Computed values

bare Ru(10-10), reaction Hf(NMe2)4 → Hf(NMe2)3* + NMe2* (Hf(NMe2)4 = tetrakis(dimethylamido)hafnium), 0.92 nm² cell by RPBE//r2SCAN+rVV10 (remark: r2SCAN+rVV10 missed its lab check on barriers; crowded by its periodic images; its electronic state is in doubt; r2SCAN+rVV10's magnetism here may be an artefact) -> activation energy Ea referenced to the adsorbed state 0.75 eV, transition-state energy relative to the separated reactants 0.07 eV
amorphous HfO2 with 6.7 OH per 100 Å² of surface, reaction [C2H5O]* + Hf(NEtMe)4 → NEtMe* + [C2H5O]Hf(NEtMe)3 (Hf(NEtMe)4 = tetrakis(ethylmethylamido)hafnium) at a full inhibitor layer of ethanol (bound by EtOH + OH* → C2H5O* + H2O; 5.9 per nm²), 1.19 nm² cell by optB88-vdW//r2SCAN+rVV10 (remark: not checked against measurements; crowded by its periodic images; from a constrained structure, not a true saddle; one patch of a glass that a learned potential made) -> activation energy Ea referenced to the adsorbed state 2.98 eV